WC gives the SrIn5(100) surface in #65 (t_film = 4.7 Å) (remark: doubtful: it includes the strain energy of another functional's geometry) a surface energy of 0.7 J/m².